First-principles data

HfTiO4 in #31
functional: r2SCAN
volume per atom: 9.4 A^3/atom

Zr3Ti3MgSe2 in #189
functional: HSE06
remark: doubtful: it includes the strain energy of another functional's geometry
E_form: -0.58 eV per atom

VNbO5 in P4/nmm
functional: BEEF-vdW
computed lowest direct bandgap: 1.442 eV

Hg2Sn2Bi3As in #5
functional: r2SCAN
remark: doubtful: the cell and its end members may not have kept one structure
formation energy referenced to the I-42d phases of HgSnAs2 and HgSnBi2: -1.124 meV atom⁻¹

Hf6ScInN2 in #38
functional: PET-OMAD-S (machine-learned potential)
E_form: -0.87 eV per atom

Ca2OsO6 in P-3
functional: HSE06
E_form: -1.70 eV per atom

HgMgSe2 in #8, at 4 GPa
functional: r2SCAN
lowest ω_opt(Γ) (< 0 if imaginary): 11.68 cm-1

CsK2InCl6 in R3, -1% biaxial strain in the (0001) plane
functional: r2SCAN
remark: without LO-TO splitting
highest optical phonon frequency at Γ: 267 cm-1

TaNi5 in #65
functional: r2SCAN+SOC
mean density of states in a window of roughly ±0.2 eV centred on EF: 0.770 states/eV per atom

TaW2Ge6 in #21
functional: r2SCAN
volume per atom: 15.4 A^3/atom

CaSnTe2 in P4/mmm
functional: revTPSS
computed lowest direct bandgap: 0.310 eV

PbSn2S2Se in #36
functional: PET-MAD-S 1.6 (machine-learned potential)
volume per atom: 27.8 A^3/atom